Within HSE06, In3Al3SbP2As3 in #157 (remark: doubtful: it includes the strain energy of another functional's geometry) is found to have an energy of mixing ΔE_mix (reference states: InAlPAs and InAlSbAs, both in space group P3m1) of -7.842 meV atom⁻¹.